Calculated properties

* amorphous Si77B23 oxynitride with 50% N: r2SCAN+rVV10 (remark: a learned potential made the glass) harmonic specific heat at 500 K 1.01 J/(g K), harmonic specific heat at 600 K 1.09 J/(g K)
* melt-quenched amorphous Si0.85Ti0.15O2: r2SCAN+rVV10 (remark: a learned potential made the glass) harmonic specific heat at 100 K 0.265 J/(g K), harmonic specific heat at 150 K 0.410 J/(g K), harmonic specific heat at 200 K 0.531 J/(g K), harmonic specific heat at 250 K 0.633 J/(g K), harmonic specific heat at room temperature 0.719 J/(g K), harmonic specific heat at 400 K 0.850 J/(g K)
* a-B14Co62P24: r²SCAN (remark: a learned potential made the glass) harmonic specific heat at 100 K 0.219 J/(g K), harmonic specific heat at 150 K 0.325 J/(g K), harmonic specific heat at 200 K 0.392 J/(g K), harmonic specific heat at 250 K 0.435 J/(g K), harmonic specific heat at room temperature 0.463 J/(g K), harmonic specific heat at 400 K 0.496 J/(g K)
* melt-quenched amorphous SiAlOxNy (Si:Al = 64:36, O:N = 45:55): r2SCAN+rVV10 (remark: a learned potential made the glass) harmonic specific heat at 500 K 0.976 J/(g K), harmonic specific heat at 600 K 1.04 J/(g K)